1. rhombohedral CdHgZn3Te5 (R3m, No. 160): Stillinger-Weber (force field) elastic constant C44 15.98 GPa, Poisson's ratio (Hill average) 0.326, longitudinal speed of sound in a polycrystal 3.461 km/s, transverse speed of sound in a polycrystal 1.758 km/s, elastic Debye temperature 187.9 K
2. BiSbSe3 (Pmn21): r²SCAN+D3(BJ) lattice constant a 4.052 Å, lattice constant b 12.06 Å, lattice constant c 11.53 Å, density 6.694 g/cm³, mean distance to the nearest neighbour 2.700 Å, mean spacing of the layers 6.030 Å
3. rhombohedral Ba4IrO6 (R-3c, No. 167), substitutional Cs impurity at the Ba site (8-fold site), 1 out of 16: r²SCAN lattice constant a 10.30 Å, lattice constant c 12.66 Å, mean distance from the doped site to its 8 nearest neighbours 2.981 Å, change in volume per atom 1.531 %
4. (1 1 0)-oriented tetragonal FeCo4Al5 surface (P4/mmm, No. 123), film thickness 8.0 Å: r²SCAN magnetic moment 0.41 μB per atom
5. orthorhombic MgCd5Ga2 (Amm2, No. 38): PBEsol density of states within about 0.4 eV of the Fermi level 0.348 states/eV per atom
6. tetragonal YbCr2Si2 (I4/mmm, No. 139): mBEEF (remark: doubtful: it includes the strain energy of another functional's geometry) formation energy -0.09 eV per atom
7. tetragonal MgTiTa (P4/nmm, No. 129), substitutional W impurity at the Ta site, 1 out of 8: MS1 density of states within about 0.4 eV of the Fermi level 0.912 states/eV per atom
8. Pt2Al3 (P-3m1), Ir substituting for Al (11-fold site), 1 in 27: HSE06 density of states within about 0.4 eV of the Fermi level 0.206 states/eV per atom